First-principles data

r2SCAN+rVV10 gives Hf0.5Zr0.5O2 in the tetragonal P42/nmc structure with Gd replacing 6.25% of the cations, charge-balanced by vacancies on 1.56% of the O sites (clamped to the polar phase's (001) plane at +2% biaxial strain, in its own lowest orientation, one quasi-random Hf15Zr15Gd2O63 cell) (remark: this method missed its lab check; the tetragonal cell is distorted, and is tetragonal only on average) a ⟨ε^S⟩, static relative permittivity of 17.9, a static κ normal to the film at fixed strain, in-plane fourfold axis of 19.3, a lowest principal low-frequency permittivity at constant strain, electronic plus ionic of 14.1, an intermediate principal value of the clamped static dielectric tensor of 19.4 and a maximum principal static dielectric constant, strain-clamped of 20.1.

r2SCAN+rVV10 predicts that Ce-doped t-Hf0.25Zr0.75O2 (P42/nmc, 6.25% Ce on cation sites) (stress-free, one quasi-random Zr23Hf7Ce2O64 cell) (remark: this method missed its lab check) has a ⟨ε^S⟩, static relative permittivity of 52.4, a lowest principal low-frequency permittivity at constant strain, electronic plus ionic of 19.4, an intermediate principal value of the clamped static dielectric tensor of 67.3 and a maximum principal static dielectric constant, strain-clamped of 70.5.

DFT (LDA) predicts that polar orthorhombic (Pca21) HfO2 with Ti on 6.25% of the cation sites ((001) film at +2% biaxial strain, one quasi-random Hf30Ti2O64 cell) (remark: not checked against measurements) has a ⟨ε^S⟩, static relative permittivity of 25.7, a static dielectric constant perpendicular to the film plane at constant strain of 25.5, a one third of the trace of the optical dielectric tensor of 5.30, a κ along the long axis a (static, fixed strain) of 22.1, a κ along b (static, fixed strain) of 29.6 and a static dielectric tensor component ε_33 at fixed strain, with 3 along the polar axis c of 25.5.

DFT-PBEsol predicts that HfO2 in the tetragonal P42/nmc structure with Dy replacing 18.8% of the cations, charge-balanced by vacancies on 4.69% of the O sites (stress-free, one quasi-random Hf26Dy6O61 cell) (remark: the same calculation in r2SCAN+rVV10 missed its lab check; the tetragonal cell is distorted, and is tetragonal only on average; nearer to cubic than to tetragonal) has a ⟨ε^S⟩, static relative permittivity of 30.6, a lowest principal low-frequency permittivity at constant strain, electronic plus ionic of 26.6, an intermediate principal value of the clamped static dielectric tensor of 27.9 and a maximum principal static dielectric constant, strain-clamped of 37.4.

DFT (LDA) predicts that monoclinic (P21/c) HfO2 with Y on 6.25% of the cation sites and Ta on 6.25% of the cation sites (stress-free, one quasi-random Hf28Y2Ta2O64 cell) has a ⟨ε^S⟩, static relative permittivity of 18.0, a lowest principal low-frequency permittivity at constant strain, electronic plus ionic of 14.5, an intermediate principal value of the clamped static dielectric tensor of 18.7 and a maximum principal static dielectric constant, strain-clamped of 20.6.

DFT-PBEsol predicts that a (001)-oriented rock-salt MgO/BeO superlattice (7 and 1 cation planes in turn, stress-free, space group P21, pseudocubic axes a ≤ b, single domain at 0 K and fixed strain) (remark: not checked against measurements; functionals give different space groups; r2SCAN+rVV10 misses the rise in permittivity seen in real (Be,Mg)O films) has an isotropic average of the static dielectric tensor of 11.1, an out-of-plane static dielectric constant of 13.0, a static κ along the a axis of 10.0, a b-axis static dielectric constant of 10.2 and a static relative permittivity along the c axis of 13.0.

DFT (LDA) gives rutile-type TiO2 with 2 Al and 2 Sb substituted on the Ti sublattice per 8-formula-unit cell (lowest arrangement found, stress-free, space group Cmmm, the ideal rutile cell's axes a ≤ b, single domain at 0 K and fixed strain) (remark: the same calculation in r2SCAN+rVV10 missed its lab check; undoped rutile TiO2 comes out much too soft) an isotropic average of the static dielectric tensor of 38.5, a static κ along the a axis of 22.8, a b-axis static dielectric constant of 22.8 and a static relative permittivity along the c axis of 69.9.

DFT (LDA) predicts that m-ZrO2 (P21/c) (clamped to the polar phase's (111) plane at +2% biaxial strain, in its own lowest orientation) (remark: not checked against measurements) has a ⟨ε^S⟩, static relative permittivity of 20.9, an out-of-plane static permittivity at fixed strain, long axis about 55° and twofold axis about 55° from the film normal, with the normal inside the obtuse monoclinic angle of 21.4, a one third of the trace of the optical dielectric tensor of 5.47, a lowest principal low-frequency permittivity at constant strain, electronic plus ionic of 17.7, an intermediate principal value of the clamped static dielectric tensor of 21.8 and a maximum principal static dielectric constant, strain-clamped of 23.1.

DFT-PBEsol gives monoclinic P21/c HfO2 doped with 6.25% C on the cation sites (stress-free, one quasi-random Hf30C2O64 cell) a ⟨ε^S⟩, static relative permittivity of 17.1, a lowest principal low-frequency permittivity at constant strain, electronic plus ionic of 15.0, an intermediate principal value of the clamped static dielectric tensor of 17.8 and a maximum principal static dielectric constant, strain-clamped of 18.5.

DFT (LDA) gives tetragonal (P42/nmc) ZrO2 with Si on 6.25% of the cation sites, with the dopants filling adjacent cation planes in turn, normal to the polar phase's c axis (stress-free, Zr30Si2O64 cell) (remark: the same calculation in r2SCAN+rVV10 missed its lab check) a ⟨ε^S⟩, static relative permittivity of 33.1, a lowest principal low-frequency permittivity at constant strain, electronic plus ionic of 28.8, an intermediate principal value of the clamped static dielectric tensor of 31.6 and a maximum principal static dielectric constant, strain-clamped of 38.9.

DFT-HSE06 predicts that polar orthorhombic (Pca21) ZrO2 with Sn on 6.25% of the cation sites (stress-free, one quasi-random Zr30Sn2O64 cell) has a ⟨ε^S⟩, static relative permittivity of 24.8, a κ along the long axis a (static, fixed strain) of 20.2, a κ along b (static, fixed strain) of 26.5 and a static dielectric tensor component ε_33 at fixed strain, with 3 along the polar axis c of 27.7.

DFT (LDA) gives an anatase cell of 8 TiO2 units in which strontium replaces 2 of the titanium atoms and 2 oxygen atoms are missing (lowest arrangement found, stress-free, space group P-1, the ideal anatase cell's axes a ≤ b, single domain at 0 K and fixed strain) (remark: the same calculation in r2SCAN+rVV10 missed its lab check; the anatase cell is probably only metastable; the anatase cell is partly reconstructed) an isotropic average of the static dielectric tensor of 13.8, a static κ along the a axis of 14.1, a b-axis static dielectric constant of 11.7 and a static relative permittivity along the c axis of 15.6.

DFT-PBEsol predicts that scandium-doped Hf0.5Zr0.5O2 in the polar Pca2_1 phase, Sc on 6.25% of cation sites with compensating V_O on 1.56% of O sites ((111) film at +3% biaxial strain, one quasi-random Hf15Zr15Sc2O63 cell) (remark: not checked against measurements) has a ⟨ε^S⟩, static relative permittivity of 31.6, a static dielectric constant perpendicular to the film plane at constant strain of 30.2, a one third of the trace of the optical dielectric tensor of 5.25, a κ along the long axis a (static, fixed strain) of 22.9, a κ along b (static, fixed strain) of 32.8 and a static dielectric tensor component ε_33 at fixed strain, with 3 along the polar axis c of 39.0.

DFT-r2SCAN gives the P21/c monoclinic phase of ZrO2 with Fe dopants at 18.8% of cation sites and charge-neutralizing O vacancies at 4.69% of sites (stress-free, one quasi-random Zr26Fe6O61 cell) (remark: an electronic state is unsure) a ⟨ε^S⟩, static relative permittivity of 20.2, a lowest principal low-frequency permittivity at constant strain, electronic plus ionic of 17.6, an intermediate principal value of the clamped static dielectric tensor of 21.4 and a maximum principal static dielectric constant, strain-clamped of 21.8.

DFT (LDA) predicts that La-substituted rutile TiO2 with interstitial hydrogen (8-f.u. supercell, 2 La_Ti, 2 H_i) (lowest arrangement found, stress-free, space group P-1, the ideal rutile cell's axes a ≤ b, single domain at 0 K and fixed strain) (remark: the same calculation in r2SCAN+rVV10 missed its lab check; the rutile cell is probably only metastable; the rutile cell is partly reconstructed; functionals disagree over twofold along one direction; functionals disagree on whether it's polar; undoped rutile TiO2 comes out much too soft) has an isotropic average of the static dielectric tensor of 47.5, a static κ along the a axis of 32.5, a b-axis static dielectric constant of 38.7 and a static relative permittivity along the c axis of 71.1.

DFT (LDA) gives the P21/c monoclinic phase of ZrO2 with Tb dopants at 6.25% of cation sites and charge-neutralizing O vacancies at 1.56% of sites (stress-free, one quasi-random Zr30Tb2O63 cell) a ⟨ε^S⟩, static relative permittivity of 19.1, a lowest principal low-frequency permittivity at constant strain, electronic plus ionic of 16.1, an intermediate principal value of the clamped static dielectric tensor of 19.7 and a maximum principal static dielectric constant, strain-clamped of 21.5.

DFT-r2SCAN predicts that the P21/c monoclinic phase of Hf0.5Zr0.5O2 with Sr dopants at 3.12% of cation sites and charge-neutralizing O vacancies at 1.56% of sites (clamped to the polar phase's (001) plane at +3% biaxial strain, in its own lowest orientation, one quasi-random Zr16Hf15SrO63 cell) (remark: not checked against measurements) has a ⟨ε^S⟩, static relative permittivity of 19.6, an ε_zz(0) at fixed strain, z along the film normal, long and twofold axes perpendicular to z of 21.3, a one third of the trace of the optical dielectric tensor of 4.63, a lowest principal low-frequency permittivity at constant strain, electronic plus ionic of 16.8, an intermediate principal value of the clamped static dielectric tensor of 20.7 and a maximum principal static dielectric constant, strain-clamped of 21.4.

DFT-PBEsol gives tetragonal (P42/nmc) HfO2 with In on 12.5% of the cation sites and compensating vacancies on 3.12% of the O sites (stress-free, one quasi-random Hf28In4O62 cell) (remark: the same calculation in r2SCAN+rVV10 missed its lab check; the tetragonal cell is distorted, and is tetragonal only on average; the cell is held, and may deform if free) a ⟨ε^S⟩, static relative permittivity of 33.8, a lowest principal low-frequency permittivity at constant strain, electronic plus ionic of 23.4, an intermediate principal value of the clamped static dielectric tensor of 35.7 and a maximum principal static dielectric constant, strain-clamped of 42.3.

DFT-PBEsol predicts that polar orthorhombic (Pca21) ZrO2 with Ce on 25% of the cation sites (stress-free, one quasi-random Zr24Ce8O64 cell) (remark: the polar phase is strongly distorted) has a ⟨ε^S⟩, static relative permittivity of 41.4, a κ along the long axis a (static, fixed strain) of 27.3, a κ along b (static, fixed strain) of 34.8 and a static dielectric tensor component ε_33 at fixed strain, with 3 along the polar axis c of 62.2.

r2SCAN+rVV10 predicts that lead-doped ZrO2 in the polar Pca2_1 phase, Pb on 6.25% of cation sites with compensating V_O on 3.12% of O sites (stress-free, one quasi-random Zr30Pb2O62 cell) has a ⟨ε^S⟩, static relative permittivity of 26.0, a κ along the long axis a (static, fixed strain) of 23.0, a κ along b (static, fixed strain) of 26.4 and a static dielectric tensor component ε_33 at fixed strain, with 3 along the polar axis c of 28.7.

DFT-r2SCAN predicts that polar orthorhombic (Pca21) HfO2 with Sc on 6.25% of the cation sites and compensating vacancies on 1.56% of the O sites ((111) film at -3% biaxial strain, one quasi-random Hf30Sc2O63 cell) (remark: not checked against measurements) has a ⟨ε^S⟩, static relative permittivity of 20.2, a static dielectric constant perpendicular to the film plane at constant strain of 21.7, a one third of the trace of the optical dielectric tensor of 4.70, a κ along the long axis a (static, fixed strain) of 17.8, a κ along b (static, fixed strain) of 21.0 and a static dielectric tensor component ε_33 at fixed strain, with 3 along the polar axis c of 21.7.

DFT-PBEsol predicts that polar orthorhombic (Pca21) HfO2 with N on 3.12% of the anion sites and compensating vacancies on 1.56% of the O sites ((111) film at +2% biaxial strain, Hf32O61N2 cell) (remark: not checked against measurements) has a ⟨ε^S⟩, static relative permittivity of 24.7, a static dielectric constant perpendicular to the film plane at constant strain of 22.5, a one third of the trace of the optical dielectric tensor of 5.20, a κ along the long axis a (static, fixed strain) of 21.7, a κ along b (static, fixed strain) of 26.4 and a static dielectric tensor component ε_33 at fixed strain, with 3 along the polar axis c of 26.0.

DFT-r2SCAN predicts that Hf0.5Zr0.5O2 in the tetragonal P42/nmc structure with Ta replacing 6.25% of the cations and N replacing 3.12% of the anions (stress-free, one quasi-random Hf15Zr15Ta2O62N2 cell) (remark: the same calculation in r2SCAN+rVV10 missed its lab check; the tetragonal cell is distorted, and is tetragonal only on average; the cell is held, and may deform if free; functionals disagree widely) has a ⟨ε^S⟩, static relative permittivity of 39.0, a lowest principal low-frequency permittivity at constant strain, electronic plus ionic of 19.4, an intermediate principal value of the clamped static dielectric tensor of 44.8 and a maximum principal static dielectric constant, strain-clamped of 52.7.

DFT-HSE06 gives o-HfO2:Si (Pca2₁, 6.25% of cations) with the dopants filling successive neighbouring cation planes stacked along [010] (stress-free, Hf30Si2O64 cell) (remark: the polar phase is strongly distorted; linear only in small fields) a ⟨ε^S⟩, static relative permittivity of 25.7, a κ along the long axis a (static, fixed strain) of 18.3, a κ along b (static, fixed strain) of 27.6 and a static dielectric tensor component ε_33 at fixed strain, with 3 along the polar axis c of 31.0.

DFT (LDA) gives Sr-site-substituted SrTiO3 in the perovskite structure (3 Ba per 4 f.u.) (lowest arrangement found, (110) film clamped to the lattice of SrRuO3, space group Pmm2, pseudocubic axes a ≤ b, single domain at 0 K and fixed strain) (remark: the same calculation in r2SCAN+rVV10 missed its lab check; for one orientation of the dopants; the cell is polar, so this may be a frozen ferroelectric's response; omits the quantum motion that keeps real SrTiO3 non-polar) an isotropic average of the static dielectric tensor of 121, a static out-of-plane permittivity of 89.5, a static κ along the a axis of 100, a b-axis static dielectric constant of 100 and a static relative permittivity along the c axis of 163.

r2SCAN+rVV10 gives polar orthorhombic HfO2 (space group Pca2_1) with 6.25% of the cations replaced by V and 3.12% of the anions replaced by N (stress-free, one quasi-random Hf30V2O62N2 cell) a ⟨ε^S⟩, static relative permittivity of 23.0, a κ along the long axis a (static, fixed strain) of 20.2, a κ along b (static, fixed strain) of 24.3 and a static dielectric tensor component ε_33 at fixed strain, with 3 along the polar axis c of 24.7.

DFT-r2SCAN gives polar orthorhombic (Pca21) HfO2 with Sm on 6.25% of the cation sites and compensating vacancies on 1.56% of the O sites (stress-free, one quasi-random Hf30Sm2O63 cell) a ⟨ε^S⟩, static relative permittivity of 22.1, a κ along the long axis a (static, fixed strain) of 19.5, a κ along b (static, fixed strain) of 23.6 and a static dielectric tensor component ε_33 at fixed strain, with 3 along the polar axis c of 23.3.

DFT-PBEsol predicts that tetragonal (P42/nmc) Hf0.5Zr0.5O2 with La on 12.5% of the cation sites and compensating vacancies on 3.12% of the O sites (stress-free, one quasi-random Hf14Zr14La4O62 cell) (remark: the same calculation in r2SCAN+rVV10 missed its lab check; the tetragonal cell is distorted, and is tetragonal only on average) has a ⟨ε^S⟩, static relative permittivity of 36.3, a lowest principal low-frequency permittivity at constant strain, electronic plus ionic of 29.7, an intermediate principal value of the clamped static dielectric tensor of 35.2 and a maximum principal static dielectric constant, strain-clamped of 44.1.

DFT-PBEsol predicts that monoclinic (P21/c) ZrO2 with Sc on 6.25% of the cation sites and compensating vacancies on 1.56% of the O sites (stress-free, one quasi-random Zr30Sc2O63 cell) has a ⟨ε^S⟩, static relative permittivity of 20.2, a lowest principal low-frequency permittivity at constant strain, electronic plus ionic of 17.0, an intermediate principal value of the clamped static dielectric tensor of 21.0 and a maximum principal static dielectric constant, strain-clamped of 22.6.

r2SCAN+rVV10 predicts that monoclinic P21/c ZrO2 doped with 6.25% Ce on the cation sites (clamped to the polar phase's (001) plane at -1% biaxial strain, in its own lowest orientation, one quasi-random Zr30Ce2O64 cell) (remark: not checked against measurements) has a ⟨ε^S⟩, static relative permittivity of 20.1, a clamped out-of-plane static dielectric constant with the long axis normal to the film and the 2-fold axis in-plane of 17.1, a one third of the trace of the optical dielectric tensor of 5.03, a lowest principal low-frequency permittivity at constant strain, electronic plus ionic of 16.8, an intermediate principal value of the clamped static dielectric tensor of 21.2 and a maximum principal static dielectric constant, strain-clamped of 22.3.

r2SCAN+rVV10 gives Hf0.5Zr0.5O2 with the monoclinic P21/c structure and dual cation substitution by Al (6.25%) and W (3.12%) (stress-free, one quasi-random Zr15Hf14Al2WO64 cell) a ⟨ε^S⟩, static relative permittivity of 19.0, a lowest principal low-frequency permittivity at constant strain, electronic plus ionic of 15.6, an intermediate principal value of the clamped static dielectric tensor of 19.7 and a maximum principal static dielectric constant, strain-clamped of 21.6.

DFT (LDA) gives perovskite SrTiO3 with 1 La for Sr and 1 Sc for Ti in 8 formula units (one quasi-random cell, stress-free, space group R3, pseudocubic axes a ≤ b ≤ c, single domain at 0 K and fixed strain) (remark: the same calculation in r2SCAN+rVV10 missed its lab check; a very soft mode makes the permittivity uncertain along one axis; the cell is polar, so this may be a frozen ferroelectric's response; its symmetry isn't settled; omits the quantum motion that keeps real SrTiO3 non-polar) an isotropic average of the static dielectric tensor of 143, a static κ along the a axis of 143, a b-axis static dielectric constant of 143 and a static relative permittivity along the c axis of 143.